{"formula": "Sb2S1.125Se1.875", "sg": "Pnma, No. 62", "case": "disordered solid solution", "xc": "HSE06", "E_c(k) − E_VBM at zone-boundary k = (0.5, 0, 0) [eV]": 1.79, "separation between the VBM and the conduction-band edge close to wave vector (0.04, 0.28, 0.01) [eV]": 1.88}
{"formula": "Y6W0.75Te0.25O12", "sg": "R-3", "case": "random alloy", "xc": "HSE06", "E_c(k) − E_VBM at zone-boundary k = (0.5, 0.5, 0) [eV]": 4.68, "separation between the VBM and the conduction-band edge close to wave vector (0.53, 0.27, 0.07) [eV]": 4.68, "gap from the valence-band maximum to the Γ-point conduction-band edge [eV]": 4.75}